Computed values

As measured, BP (F-43m) has a thermal conductivity of 500 W/(m K) (cubic, 298 K). PET-OMat-S (machine-learned potential) predicts that zinc-blende boron monophosphide has a lattice thermal conductivity at 300 K, averaged over x, y and z of 415.6 W m-1 K-1 and a lattice thermal conductivity (κ_xx + κ_yy + κ_zz)/3 at 300 K with one isotope per element of 463.8 W m-1 K-1.
PET-MAD-S 1.6 (machine-learned potential) predicts that SrBaCl4 in P4/mmm has a lattice thermal conductivity at 300 K, averaged over x, y and z of 1.884 W m-1 K-1, a phonon thermal conductivity κ_ph in the plane normal to c at 300 K of 1.974 W m-1 K-1, a c-axis κ_lat at 300 K of 1.704 W m-1 K-1 and a lattice thermal conductivity (κ_xx + κ_yy + κ_zz)/3 at 300 K with one isotope per element of 1.895 W m-1 K-1.